Calculated properties

Q: What does DD-PBE0 give for interstitial N$_{2}$ in a-InGaZnO with In:Ga:Zn = 2:1:3 (remark: a learned potential made the glass; not checked against measurements; a lower hop is often missed; one hop doesn't show how mobile it is)?
A: The site-to-site standard deviation of the lowest activation energy for a single N$_{2}$ hop (sites beside voids, charge 0) is 0.58 eV.

Q: What does HISS give for an interstitial N$_{2}$ molecule in a-InZnO with In:Zn = 1:2 (remark: a learned potential made the glass; not checked against measurements; a lower hop is often missed; one hop doesn't show how mobile it is)?
A: The site-to-site standard deviation of the lowest activation energy for a single N$_{2}$ hop (sites beside voids, charge 0) is 0.79 eV.

Q: What does DD-PBE0 give for an interstitial N2 molecule in amorphous In-Zn oxide (In:Zn = 5:1) (remark: a learned potential made the glass; not checked against measurements; a lower hop is often missed; one hop doesn't show how mobile it is)?
A: The site-to-site standard deviation of the lowest activation energy for a single N$_{2}$ hop (sites beside voids, charge 0) is 0.84 eV.